Formula	Case	Functional	Remark	out-of-plane polar offset Δz(cation–anion) at cation plane 1 [Å]	out-of-plane polar offset Δz(cation–anion) at cation plane 2 [Å]	out-of-plane polar offset Δz(cation–anion) at cation plane 3 [Å]	out-of-plane polar offset Δz(cation–anion) at cation plane 4 [Å]	out-of-plane polar offset Δz(cation–anion) at cation plane 5 [Å]	out-of-plane polar offset Δz(cation–anion) at cation plane 6 [Å]
orthorhombic (Pca2_1) Hf0.5Zr0.5O2(111) ferroelectric capacitor with Ru(0001) electrodes at zero bias	6 cation planes thick, ordered alloy, hcp Ru strained to fit the film, abrupt single-domain model, polarization counted from cubic fluorite, with 1/2 H added for each outermost cation at its top interface, polarized toward the top interface, planes counted from the interface that the polarization points away from	r2SCAN+rVV10	not checked against measurements	0.16	0.19	0.18	0.18	0.18	0.22
Pt(001)/P4mm-PbTiO3(001)/Pt(001) junction in short circuit	13 cation planes thick, ending in TiO2, fcc Pt strained to fit the film, abrupt single-domain model, planes counted from the interface that the polarization points away from	r2SCAN+rVV10	not checked against measurements	0.26	0.39	0.31	0.41	0.31	0.41